Simulation summary

1. H/Si(001)-(2×1), band of the twist of SiH2 bonded to two Si (2 modes per cell) at the reacting site before the step H* + H* → H2(g) (with one atom from each of two neighbouring top atoms that aren't dimerised (SiH-H and SiH-H); each site atom also has an outer H), 2.4 nm² cell: PBEsol (remark: not checked against measurements) absolute IR intensity A per cell (E-field perpendicular to the surface) 0.0 km/mol
2. α-cristobalite SiO2(101) with 4.9 single silanols per nm², band of the bend of SH bonded to Hf (mixed with the torsion of OH bonded to Si; one mode per cell) at the reacting site after the step O-HfCl3* + H2S → O-HfCl2(SH)* + HCl (earlier: HfCl4 binds at O-H and loses Cl as HCl), 1.6 nm² cell: PBEsol (remark: not checked against measurements; the product may have lower forms) absolute IR intensity A per cell (E-field perpendicular to the surface) 4.7 km/mol
3. hydroxylated monoclinic HfO2(001) (bridging OH density 7.6 nm⁻²), band of the O-H stretch of hydrogen-bonded OH bonded to two Hf (3 modes per cell) at the reacting site before the step O-H* + HfCl4 → O-HfCl3* + HCl, 1.1 nm² cell: rev-vdW-DF2 (remark: not checked against measurements) absolute IR intensity A per cell (E-field perpendicular to the surface) 9.3 km/mol
4. β-Si3N4(0001) (NH2: 6.0 nm⁻², NH: 6.0 nm⁻²), band of the umbrella of CH3 bonded to Si (2 modes per cell) at the reacting site after the step N-H* + SiMe3(NMe2) → N-SiMe2(NMe2)* + CH4, 1.5 nm² cell: PBEsol (remark: not checked against measurements; the product may have lower forms) absolute IR intensity A per cell (E-field perpendicular to the surface) 13 km/mol